DFT results

| crystal | symmetry | system | method | remark | result |
|---|---|---|---|---|---|
| BaSr2IrO6 | C2/m | - | DFT-PBEsol | - | mean atomic volume 15.6 Å³/atom |
| AlLuSi (100) surface | No. 63 | 7.9 Å thick | HISS+SOC | - | calculated E_g 0.00 eV |
| In4PdIrBa2 | No. 38 | - | r2SCAN+D3(BJ)-ATM | - | DOS within ~0.2 eV of E_F 0.438 states/eV per atom |
| Al2InZn2 | - | film, in (100) orientation,, approximately 10 Å thick, indexed in the ordered unit cell, with Sn on the outermost In sites | HISS | - | calculated E_g 0.00 eV |
| NpNaCO5 | No. 31 | neutral O vacancy (site 1 of 4), supercell size: 32 atoms | DFT-HSE06 | - | calculated energy gap between occupied and unoccupied states 3.697 eV; total magnetization of the cell 8 Bohr magnetons; largest atomic spin magnetic moment 1.564 Bohr magnetons |
| CuRh3 | No. 187 | neutral Rh vacancy (next to 12 Rh), 36-atom cell, Cu-rich growth conditions | DFT-r2SCAN | - | formation energy 1.53 eV |
| Li2BaCaP2 | C2/m | - | DFT-PBEsol | - | unit cell dimension a 7.600 Å; b lattice parameter 4.388 Å; unit cell dimension c 7.679 Å; volumetric mass density 3.284 g/cm3; average nearest-neighbor distance 2.737 Å; average distance from Ca to its 12 nearest neighbors 2.954 Å |
| InBi3Sb2Te9 | - | neutral Te vacancy (site 2 of 9) in a sheet, supercell size: 30 atoms | DFT-r2SCAN | doubtful | ionisation energy 4.78 eV |
| In4N2PAs | P3m1 | - | r2SCAN+SOC | - | DOS within ~0.4 eV of E_F 0.083 states/eV per atom |
| Y8C4Bi | C2/m | - | r2SCAN+D3(BJ)-ATM+SOC | - | DOS within ~0.4 eV of E_F 0.686 states/eV per atom |
| RuMnCaGe2 | No. 119 | - | PET-OMat-S (machine-learned potential) | - | bulk modulus B_0 89 GPa |
| LiNi2Si | Fm-3m | (110) surface, 3.9 Å film | DFT-HSE06 | - | workfunction 3.85 eV |